Simulation summary

formula & system & theory & remark & E$_{TS}$ − E$_{IS}$, with the adsorbed reactant as initial state [eV] \\
\hline
the reaction SiH2OCH(CH2N(CH3)2)(CH3)* → dmap* + SiH2* on Ni/Si-terminated NiSi(111) & dmap: 1-dimethylamino-2-propoxide & optB88-vdW//rev-vdW-DF2 & the same calculation in rev-vdW-DF2 missed its lab check & 0.13 \\